Simulation summary

| formula | space group | case | theory | remark | density of states within about 0.4 eV of the Fermi level [states/eV per atom] |
|---|---|---|---|---|---|
| Ca1 O4 Pd3 | #223 | oxygen-site nitrogen, 1 in every 16 substituted | PBE | doubtful | 0.248 |
| α-Zr | P63/mmc | neutral H interstitial, 36-atom cell | PBEsol | - | 1.095 |
| Al1 Cu1 | #187 | - | PBE | doubtful | 0.239 |
| Cd1 O2 Zn1 | #123 | - | r2SCAN | - | 0.020 |